- amorphous InGaZnO4 (cooled at 270 K/ps), O atom (bonded to 1 In, 1 Ga and 1 Zn; 3.32 Å from the defect) at an O vacancy holding one H (charge +1; as H on metal; the missing O was bonded to 2 In, 1 Ga and 1 Zn; nearest metals Ga at 1.8 Å, Zn at 2.2 Å, In at 2.6 Å, In at 2.8 Å and Ga at 3.3 Å): LAK on r²SCAN geometries (remark: such values missed their lab check; a learned potential made the glass) C_Q(¹⁷O) 4.15 MHz